CuS (P63/mmc) / r2SCAN / basal-plane ρλ: 10.61 10⁻¹⁶ Ω m² / ρλ along the c-axis: 5.216 10⁻¹⁶ Ω m²